Computed values

formula & space group & system & functional & remark & result \\
\hline
β-Ga$_{2}$O$_{3}$ & C2/m & Hf$_\text{Ga}$–V$_\text{Ga}$ complex, charge 0, spin 1, on the Ga site with 4 O at a mean 1.84 Å and the Ga site with 4 O at a mean 1.84 Å, about C2h symmetry, nucleus: Ga with 4 O at 1.82 to 1.86 Å, 4.28 Å from the atom with the most spin, mean of 2 alike & PBEsol on HSE06 geometries & the isotropic part lacks core polarization & isotropic ⁶⁹Ga hyperfine coupling a -3.66 MHz; axial ⁶⁹Ga hyperfine coupling b (A∥ = a + 2b) 0.14 MHz \\
second transition state in the aqueous cleavage of the Si-Si bond of Si(OH)$_{3}$-SiH$_{2}$SiH$_{3}$ (a cluster model of silicon) by HF & - & 3 further explicit waters, etchant at 1 mol/L, associative path; at this point: Si-Si breaks & ωB97M-V/SMD//B3LYP-D4 & - & Si-Si Wiberg bond order (bond to the leaving group) 0.19; intrinsic atomic orbital charge on the central Si 1.94 e; intrinsic atomic orbital charge on the leaving Si -0.36 e \\
aqueous Ge–Ge bond scission in the Ge model cluster Ge(OH)F$_{2}$–GeH$_{3}$ by HF & - & 3 extra explicit H2O, [etchant] = 1 M, associative pathway & PBE0-D3(BJ)/SMD//B3LYP-D4 & this method missed its lab check; the change with temperature is unreliable; ωB97M-V's barriers for Ge and SiGe are far above those from measured etch rates & log10 of the Eyring rate per bond in s⁻¹ (80 °C, 1 mol/L of etchant) -17.6 \\
non-crystalline Ga-Zn oxide of metal composition Ga:Zn = 5:1 & - & Zn atom (bonded to 5 O; 3.89 Å from the defect) at an O vacancy (charge +2; the missing O was bonded to 3 Ga; nearest metals Ga at 1.9 Å, Ga at 2.6 Å, Ga at 2.8 Å, Ga at 3.0 Å and Ga at 3.0 Å) & LAK on r²SCAN geometries & such values missed their lab check; a learned potential made the glass; includes a lasting rearrangement of the glass & quadrupole coupling C_Q of ⁶⁷Zn 30.9 MHz \\
c-Si & - & Au$_\text{Si}$–Li$_\text{i}$ complex, M$_{tot}$ = 3 μ_B at q = +1, M$_{tot}$ = 2 μ_B at q = 0 & HISS & the spin is unsure; such values missed their lab check & relaxation energy (charge +1, from the geometry of charge 0) 0.11 eV; Huang Rhys factor (charge +1, from the geometry of charge 0) 4.2; effective phonon energy (charge +1, along the +1/0 configuration coordinate) 26 meV; relaxation energy (charge 0, from the geometry of charge +1) 0.12 eV; Huang Rhys factor (charge 0, from the geometry of charge +1) 4.2; effective phonon energy (charge 0, along the +1/0 configuration coordinate) 27 meV \\
clean GaAs(110) & - & reaction Ga(CH3)3(g) → Ga(CH3)2* + CH3* (dissociative adsorption; Ga(CH3)2 goes to the Bi atom and CH3 to the Ga atom) at two bonded surface atoms (bare Ga and bare Bi), 1.35 nm² cell & transition-state theory on r²SCAN+rVV10 & this method missed its lab check on barriers; a barrierless path may exist & log10 of the rate of crossing the barrier in s⁻¹ (from the gas at 1 Torr, per free site, 400 °C) 2.0; log10 of the rate of crossing the barrier in s⁻¹ (from the gas at 1 Torr, per free site, 550 °C) 1.7; log10 of the rate of crossing the barrier in s⁻¹ (from the gas at 1 Torr, per free site, 700 °C) 1.4; log10 of the rate constant of crossing the barrier in s⁻¹ (from the adsorbed state, 400 °C) 11.2; log10 of the rate constant of crossing the barrier in s⁻¹ (from the adsorbed state, 550 °C) 11.5; log10 of the rate constant of crossing the barrier in s⁻¹ (from the adsorbed state, 700 °C) 11.7 \\
Ge(001)-(2×1) with all other surface sites capped by H & - & reaction BCl2* + H* → BCl* + HCl(g) (elimination from an adsorbed fragment; the group's Cl leaves with the other site's H, and its B atom bonds to that site) at the two atoms of one dimer (Ge-BCl2 and Ge-H), 2.56 nm² surface cell & HSE06-D3(BJ)//r²SCAN+rVV10 & not checked against measurements & activation barrier 2.54 eV \\
homogeneous gas reaction in which MoO$_{2}$Br$_{2}$ and Ga(CH$_{3}$)$_{3}$ swap ligands to yield MoO$_{2}$(CH$_{3}$)Br and Ga(CH$_{3}$)$_{2}$Br & - & - & ωB97X-D3(BJ) & - & activation entropy at 298 K and 1 bar (from separated reactants, singlet path) -186.7 J/(mol K); zero-point contribution to the activation enthalpy (from separated reactants, singlet path) 5.7 kJ/mol \\